Computed values

| compound | functional | remark | thermochemical threshold at 0 K [eV] |
|---|---|---|---|
| the gas-phase dissociative ionization e⁻ + PdH2 → PdH + H⁺ + 2 e⁻ | CCSD(T)//ωB97X-D3(BJ) | not checked against measurements; a species has a lower, rearranged form | 14.68 |
| gas-phase ion-pair formation e⁻ + MoCpMe(CO)3 → MoCp(CO)3⁺ + CH3⁻ + e⁻ | B2GP-PLYP-D3(BJ)//ωB97X-D3(BJ) | not checked against measurements | 9.35 |
| loss of Br⁻ from TeOBr2 on gas-phase electron attachment to leave neutral TeOBr | B2GP-PLYP-D3(BJ)//ωB97X-D3(BJ) | not checked against measurements | -1.12 |
| gas-phase dissociative ionization e⁻ + Zr(NH2)2(NMe2)2 → Zr(NH2)2(NMe2)⁺ + NMe2 + 2 e⁻ | B2GP-PLYP-D3(BJ)//ωB97X-D3(BJ) | not checked against measurements | 9.30 |